Calculated properties

Calculations on an isolated Ni adatom at a close-packed step edge of Au(100) with DFT (PBEsol) yield a total-energy difference, adatom at the base of the step minus adatom on the terrace of -0.208 eV.